Calculated properties

We ran r²SCAN on tetragonal Sc2Ge (P4/nmm, no. 129) and found that its CIELAB lightness L* is 77, its colour parameter a* is -1, its CIE b* is 2 and its metric chroma C*ab is 2.
We ran r²SCAN on tetragonal Rh3IrZn2 (P4/mmm, no. 123) and found that its Zn-site Vzz is -1.52 ×10²¹ V/m², its EFG asymmetry parameter η at the Zn site is 0.00, its magnitude of CQ(Zn) is 4.50 MHz and its highest Zn NQR frequency is 1.35 MHz.